According to r2SCAN with HSE06 band edges, a Dy contact on AlGaSb2(001) (remark: this method failed a lab check: a barrier's change between two contacts on one III–V crystal; this method failed a lab check: a barrier's change between two nitrides or other such compounds on Si or Ge; 4f levels left out) has an n-type Schottky barrier height of -0.00710 eV and a p-type Schottky barrier height of 0.855 eV.

At the r2SCAN+rVV10 with HSE06 band edges level, Ti2GaN(0001) (P63/mmc)/4H SiC(0001)A, fit 2 (remark: this method failed a lab check: a barrier's change between two metals on one substrate) shows an n-type Schottky barrier height of 1.47 eV and a p-type Schottky barrier height of 1.67 eV.